DFT results

HfTiSe4, sheet, +1% uniaxial strain along a shortest lattice vector | DFT-r2SCAN | theoretical Eg^dir: 0.160 eV
Co2PtCu4 [No. 160] | MACE-MPA-0 (machine-learned potential) | compression modulus: 154 GPa
BiSbSe3, 2D form, in-plane strain: +4.8%, biaxial | DFT-PBE | EA: 5.7 eV
TaWSe4 [No. 65] | DFT (LDA) | near-Fermi-level density of states (DOS, window half-width ≈ 0.2 eV): 0.665 states/eV per atom
Sn2S3Se [No. 44], uniaxial strain ε = -2.4% along [100] | HSE06@PBE | theoretical Eg^dir: 1.221 eV
MgZnSi2As4 [No. 82], uniaxial strain ε = -2.4% along [110] | MACE-MPA-0 (machine-learned potential) | volume: 23 Å3/atom
SnSiO4 [P21], -0.8% biaxial strain in the (100) plane | MACE-MPA-0 (machine-learned potential) | strain energy Es: 0.344 meV atom⁻¹ | average in-plane stress (tensile positive): -0.370 GPa
Nb2B [No. 164] | DFT-PBEsol | near-Fermi-level density of states (DOS, window half-width ≈ 0.2 eV): 0.664 states/eV per atom | Fermi-surface average of vF: 3.899 10⁵ m/s | direction-averaged Drude plasma frequency: 4.708 eV | in-plane Drude plasma frequency: 5.151 eV | free-carrier plasma energy in the c direction: 3.666 eV | directionally averaged resistivity–mean free path product: 9.763 10⁻¹⁶ Ω m²
TaGe [No. 194] | DFT-PBEsol | volume: 22 Å3/atom
GaP [No. 166], biaxially strained by -2.4% in the (10-10) plane | DFT-PBE | lattice strain Δd/d0 of the (10-10) planes: 1.242 %
Pt6Ge2Si [No. 174] | PET-OMat-S (machine-learned potential) | lowest optical phonon frequency at Γ (imaginary shown as negative): -52.66 1/cm
HfSSe, 2D form | DFT-PBE | ionization energy: 5.9 eV
TaSi2C3 [P3m1], -0.8% biaxial strain in the (0001) plane | DFT-r2SCAN | theoretical E_gap: 0.0 eV
Mo2SSe3 [No. 31], biaxially strained by -1.6% in the (001) plane | MACE-MPA-0+D3(BJ) (machine-learned potential) | volume: 19 Å3/atom
body-centered cubic Ir | DFT-PBE | degree of spin polarisation around EF: -20.34 % | maximum local spin moment: 0.549 μ_B | total energy with respect to the face-centered cubic phase: 626.2 meV atom⁻¹
SnSi3C4 [No. 215], under uniaxial strain of +1.6% in the [111] direction, other dimensions fixed | HSE06@PBE | theoretical Eg^dir: 2.479 eV